Simulation summary

low-density amorphous InGaZnO₄ (5.24 g/cm³), In atom (neighbours O at 2.02, 2.04, 2.12 and 2.13 Å; nearest metal Ga at 3.17 Å; 2.48 Å from the defect) at an O vacancy (charge +2; the missing O was bonded to 1 In, 2 Ga and 1 Zn; nearest metals Ga at 1.9 Å, Ga at 2.0 Å, Zn at 2.1 Å, In at 2.5 Å and Zn at 3.7 Å) by DFT-r2SCAN (remark: not checked against measurements; a learned potential made the glass; includes a lasting rearrangement of the glass; without the cell's charged background, about 0.2 eV higher per unit of positive charge; with the core hole its sign may differ) => initial-state In 1s binding-energy shift (relative to its element's mean in the defect-free film) 0.61 eV, initial-state In 1s binding-energy shift (relative to the same atom without the defect) 0.64 eV
CeO₂ (ceria) in Fm-3m, fluorite structure, uniaxial tension along [110], all other stress components relaxed by DFT-PBEsol (remark: not checked against measurements; in r2SCAN an instability sets in before the peak) => engineering tensile strain at the peak stress 27.5 %
clean Ru(0001) vs. amorphous HfO₂ with 6.7 OH/nm², initial uptake of tetrakis(dimethylamido)hafnium after the inhibitor 1,2,4-triazole (100 Pa; a full layer wherever it stays), P_prec = 10 Pa by transition-state theory on optB88-vdW//r²SCAN+rVV10 (no better than guessing on published processes) (remark: r2SCAN+rVV10 missed its lab check on sticking probabilities; first steps on ideal surfaces, not a film's selectivity; one patch of a glass that a learned potential made; this approach missed its lab check on selectivity; uptake on Ru(0001) may be too high) => log10 of the uptake rate on Ru(0001) over that on HfO2 (150 °C) -4.6
LaRuGe₃ in I4mm, geometry optimized at the r²SCAN level by PBEsol + Boltzmann transport with a constant mean free path (remark: the same calculation in r2SCAN missed its lab check) => apparent carrier density from the size of the mean Hall coefficient at 295 K 10.1 ×10²² cm⁻³, Hall mobility at 295 K per nm of mean free path 0.335 cm²/(V s)